compound  symmetry  case  theory  remark  total spin magnetic moment of the cell [Bohr magnetons]  maximum local spin moment [Bohr magnetons]
wurtzite boron monophosphide  P6_3mc  neutral B-on-P antisite (B(P)), cell size N_atoms = 36  DFT-PBE  doubtful  0.172  0.007
sodium ferrite  C2/m  neutral Fe vacancy defect (Vac(Fe)), cell size N_atoms = 32  BLYP  doubtful: the moment doesn't fit the electron count, so bands are partly filled on this k-mesh  9.106  3.482